Computed values

1. Sc3Pd2Zn (space group P4/mmm): HISS bulk modulus K 101 GPa
2. CsH2I (space group Pmmn): HLE16 mean clamped-ion dielectric constant 2.232, directionally averaged long-wavelength refractive index 1.494
3. Pb2SnBr6 (space group R-3m): HSE06 hybrid DFT calculated energy band gap 2.78 eV
4. ordered Zr0.5Ti0.5Ir3 (space group P4/mmm): r2SCAN meta-GGA theoretical density 18.01 g/cm3, mean nearest-neighbour (NN) spacing 2.717 Å, a-axis length 5.536 Å, unit-cell edge length c 3.888 Å, ⟨dNN⟩ (Ti site, 12-fold coordination) 2.733 Å